| Formula | Case | Method | Remark | Infrared intensity (per cell, field normal to the surface) [km/mol] |
|---|---|---|---|---|
| Si(110) with each topmost Si atom capped by a single H | band of the Si-H stretch of SiH bonded to three Si (4 modes per cell) at the reacting site after the step Si-H* + MoO2Cl2 → Si-MoO2Cl* + HCl, 1.3 nm² per periodic cell | PBEsol | not checked against measurements; a dipole slope is far from the other methods'; the product may have lower forms | 5.0 |
| β-phase Si$_{3}$N$_{4}$ (0001) surface with areal densities of 6.0 NH$_{2}$/nm² and 6.0 NH/nm² | band of the antisymmetric C-H stretch of CH3 bonded to N (the lower in wavenumber of 2 such; 3 modes per cell) at the reacting site after the step N-H* + Hf(NMe2)4 → N-Hf(NMe2)3* + HNMe2, 1.5 nm² per periodic cell | rev-vdW-DF2 | not checked against measurements; the product may have lower forms | 15 |
| Q³ α-cristobalite SiO$_{2}$(101) surface (4.9 SiOH nm⁻²) | band of the antisymmetric Si-C stretch of CH3 bonded to Si (mixed with the rock of CH3 bonded to Si; skeletal bend at Si bonded to two C, N and O; one mode per cell) at the reacting site after the step O-H* + SiMe2(NMe2)2 → O-SiMe2(NMe2)* + HNMe2, 1.6 nm² per periodic cell | rev-vdW-DF2 | not checked against measurements; the product may have lower forms | 7.3 |